First-principles data

We ran PET-OMat-S (machine-learned potential) on Vac_Ge^0 (site 2 of 11) in ordered Ge0.6875Si0.3125 (P3m1, #156) (48-atom cell, Si-rich growth conditions) and found that its energy of formation is 2.3 eV.